compound  space group  method  result
Ga4PdRhSr2  Amm2  DFT (r2SCAN)  number of electrons in occupied 4d states per Rh atom 8.5; DOS-weighted average of E − E_F over occupied Rh 4d states -2.44 eV; number of electrons in occupied 4d states per Pd atom 9.3; DOS-weighted average of E − E_F over occupied Pd 4d states -3.55 eV; number of electrons in occupied 4s states per Ga atom 1.2; DOS-weighted average of E − E_F over occupied Ga 4s states -6.33 eV
RbSbBrF3  P-1  DFT (r2SCAN)  number of electrons in occupied 4p states per Br atom 5.6; normalized first moment of the occupied Br 4p projected density of states about the VBM -0.87 eV; number of electrons in occupied 2p states per F atom 5.6; normalized first moment of the occupied F 2p projected density of states about the VBM -4.00 eV
C28H34N8O4Se2  P-1  r²SCAN+rVV10  number of electrons in occupied 2p states per C atom 2.6; normalized first moment of the occupied C 2p projected density of states about the VBM -5.19 eV; number of electrons in occupied 1s states per H atom 0.7; normalized first moment of the occupied H 1s projected density of states about the VBM -5.23 eV; number of electrons in occupied 2p states per O atom 4.6; normalized first moment of the occupied O 2p projected density of states about the VBM -3.53 eV
Ho6FeSb2  P-62m  r²SCAN+rVV10  number of electrons in occupied 5d states per Ho atom 2.2; DOS-weighted average of E − E_F over occupied Ho 5d states -1.74 eV; number of electrons in occupied 3d states per Fe atom 6.7; DOS-weighted average of E − E_F over occupied Fe 3d states -2.54 eV; number of electrons in occupied 5s states per Sb atom 1.5; DOS-weighted average of E − E_F over occupied Sb 5s states -9.87 eV
Ga4GeSe7  Pc  r²SCAN+rVV10  number of electrons in occupied 4s states per Ga atom 1.0; normalized first moment of the occupied Ga 4s projected density of states about the VBM -7.03 eV; number of electrons in occupied 4p states per Ga atom 1.7; number of electrons in occupied 4s states per Ge atom 1.9; normalized first moment of the occupied Ge 4s projected density of states about the VBM -6.26 eV; number of electrons in occupied 4p states per Ge atom 1.9
NpInBa2S6  P2_1/c  r²SCAN+rVV10  number of electrons in occupied 5p states per Ba atom 6.0; normalized first moment of the occupied Ba 5p projected density of states about the VBM -12.21 eV; number of electrons in occupied 5s states per In atom 0.9; normalized first moment of the occupied In 5s projected density of states about the VBM -6.74 eV; number of electrons in occupied 5p states per In atom 1.6; number of electrons in occupied 6d states per Np atom 2.7
Ni3Ge2  Cmcm  DFT (r2SCAN)  number of electrons in occupied 3d states per Ni atom 8.9; DOS-weighted average of E − E_F over occupied Ni 3d states -2.20 eV; number of electrons in occupied 4s states per Ge atom 1.5; DOS-weighted average of E − E_F over occupied Ge 4s states -9.34 eV; number of electrons in occupied 4p states per Ge atom 3.0; DOS-weighted average of E − E_F over occupied Ge 4p states -4.08 eV
Rh5Ru2V  Fmm2  DFT (r2SCAN)  number of electrons in occupied 3d states per V atom 3.8; DOS-weighted average of E − E_F over occupied V 3d states -2.39 eV; number of electrons in occupied 4d states per Ru atom 7.2; DOS-weighted average of E − E_F over occupied Ru 4d states -3.21 eV; number of electrons in occupied 4d states per Rh atom 8.2; DOS-weighted average of E − E_F over occupied Rh 4d states -3.46 eV